DFT (PBEsol) run on monoclinic BaSb in No. 12 finished: transverse acoustic velocity v_T in polycrystalline form = 1.660 km/s, Debye temperature (elastic) = 163.7 K
r2SCAN meta-GGA run on tetragonal MgGdPtGe₂ in No. 119 finished: transverse acoustic velocity v_T in polycrystalline form = 2.502 km/s, Debye temperature (elastic) = 311.4 K
HSE12 run on GaVO4 in C2/m finished: transverse acoustic velocity v_T in polycrystalline form = 3.694 km/s, Debye temperature (elastic) = 549.1 K
PET-OMAD-S+D3(BJ) (machine-learned potential) run on monoclinic In₃Al₂GaP₅Bi in No. 8 finished: transverse acoustic velocity v_T in polycrystalline form = 2.373 km/s, Debye temperature (elastic) = 275.5 K
PET-OMat-S (machine-learned potential) run on orthorhombic La₂Cu₄ZnHg₃ in No. 21 finished: transverse acoustic velocity v_T in polycrystalline form = 1.309 km/s, Debye temperature (elastic) = 160.2 K
DFT (PBEsol) run on monoclinic Cd₃HgSSe₂Te in No. 8 finished: transverse acoustic velocity v_T in polycrystalline form = 1.572 km/s, Debye temperature (elastic) = 172.1 K
PET-OMat-S (machine-learned potential) run on Mg4SbAs7 in P1 finished: transverse acoustic velocity v_T in polycrystalline form = 2.222 km/s, Debye temperature (elastic) = 241.8 K
DFT (PBEsol) run on BaSrMgAs2 in Cmc21 finished: transverse acoustic velocity v_T in polycrystalline form = 2.364 km/s, Debye temperature (elastic) = 252.4 K
HSE06 hybrid DFT run on tetragonal YMn₂Ga₂C in No. 123 finished: transverse acoustic velocity v_T in polycrystalline form = 3.369 km/s, Debye temperature (elastic) = 445.6 K
DFT (PBEsol) run on monoclinic CsK₃Ag₂As₂ in No. 6 finished: transverse acoustic velocity v_T in polycrystalline form = 1.519 km/s, Debye temperature (elastic) = 161.4 K
PET-OMat-S (machine-learned potential) run on Mg2Ag2Ga2Se3S3 in P1 finished: transverse acoustic velocity v_T in polycrystalline form = 2.042 km/s, Debye temperature (elastic) = 235.8 K
DFT (PBEsol) run on orthorhombic Cs₂Rb₃AgO₂Te in No. 25 finished: transverse acoustic velocity v_T in polycrystalline form = 1.443 km/s, Debye temperature (elastic) = 146.9 K
DFT (PBEsol) run on Cu2InGaSe2S2 in Fmm2 finished: transverse acoustic velocity v_T in polycrystalline form = 2.319 km/s, Debye temperature (elastic) = 280.5 K
EAM (force field) run on monoclinic Ti₄CuAgAl₆ in No. 12 (remark: doubtful: it relaxed to a cell whose proportions differ from the given one's by over 8%) finished: transverse acoustic velocity v_T in polycrystalline form = 2.450 km/s, Debye temperature (elastic) = 319.0 K
DFT (PBEsol) run on CdGaBiTe2Se2 in C2 finished: transverse acoustic velocity v_T in polycrystalline form = 1.256 km/s, Debye temperature (elastic) = 139.7 K
DFT-LDA run on orthorhombic HfGeO₄ in No. 65 finished: transverse acoustic velocity v_T in polycrystalline form = 3.832 km/s, Debye temperature (elastic) = 576.9 K
BEEF-vdW run on cubic Ta₆NiPt in No. 200 finished: transverse acoustic velocity v_T in polycrystalline form = 2.472 km/s, Debye temperature (elastic) = 318.9 K
DFT (PBEsol) run on orthorhombic AlGaN₂ in No. 26 finished: transverse acoustic velocity v_T in polycrystalline form = 4.883 km/s, Debye temperature (elastic) = 728.3 K
HSE06 hybrid DFT run on tetragonal CsMg₂GaSe₄ in No. 121 finished: transverse acoustic velocity v_T in polycrystalline form = 1.838 km/s, Debye temperature (elastic) = 199.9 K
DFT (PBEsol) run on orthorhombic Cr₃WSi₈ in No. 21 finished: transverse acoustic velocity v_T in polycrystalline form = 4.641 km/s, Debye temperature (elastic) = 667.4 K
DFT (PBEsol) run on tetragonal Y₃Fe₂Mg in No. 123 finished: transverse acoustic velocity v_T in polycrystalline form = 2.111 km/s, Debye temperature (elastic) = 253.3 K
DFT (PBEsol) run on Ti2HgI2Br2 in C2/m finished: transverse acoustic velocity v_T in polycrystalline form = 1.329 km/s, Debye temperature (elastic) = 142.8 K
DFT (PBEsol) run on monoclinic ZnY₄Se₇ in No. 8 finished: transverse acoustic velocity v_T in polycrystalline form = 2.303 km/s, Debye temperature (elastic) = 266.2 K
PET-MAD-S 1.6 (machine-learned potential) run on monoclinic Ti₃Zn₆SiGe₂ in No. 12 finished: transverse acoustic velocity v_T in polycrystalline form = 2.871 km/s, Debye temperature (elastic) = 390.4 K